DFT results

[PBEsol on r²SCAN+rVV10 geometries] free-standing (100) slab of tetragonal (P42/nmc) HfO₂ with 4 cation layers, 3.6 x 3.6 x 5.2 Å reference cell for hkl, uncovered surfaces (remark: not checked against measurements; the film left that phase as it relaxed, and what it became depends on the search): surface excess energy per unit area relative to the parent crystal, averaged over both sides = 1.153 J/m², excess energy over the monoclinic bulk crystal (space group P21/c) = 796.6 meV per cation, abs(E_vac(top face) − E_vac(bottom face)) = 0.00 eV
[optB88-vdW//r²SCAN+rVV10] methylated a-SiO₂ slab modeling SiOCH, bearing 2.8 Si-CH₃ groups and 1.4 OH groups per nm², bis(ethylcyclopentadienyl)ruthenium adsorbed on a full inhibitor layer of (dimethylamino)dimethyl(3,3,3-trifluoropropyl)silane (bound by SiMe2(C2H4CF3)(NMe2) + H* → SiC5H10F3* + C2H7N; 0.7 per nm²), supercell area of 1.45 nm² (remark: not checked against measurements; one patch of a glass that a learned potential made; the slab may have a lower form): non-dissociative adsorption energy (negative if bound) = -1.00 eV
[DD-RSH-CAM] ZnInGaO₄ [R3m, rhombohedral], point defect Bi_{Zn}: ZPL for capture of a valence-band hole (initial charge state +1) = 2.26 eV, Franck–Condon shift for hole capture at charge +1 = 0.89 eV, mean energy of the phonons coupled to hole capture by a centre of charge +1 = 61 meV, Huang–Rhys factor S (lower bound, hole capture, q = +1) = 14.5, classical barrier height Eb for nonradiative h⁺ capture at q = +1 = 0.52 eV, vertical emission energy for radiative hole capture by the +1 state = 1.36 eV
[RPBE//rev-vdW-DF2] splitting of CH₃C(C)CHC(C)CH₃* into co-products CH₃C(C)CH* and CH₃CC* on the (0001) face of ruthenium: activation barrier relative to the adsorbed reactant = 1.47 eV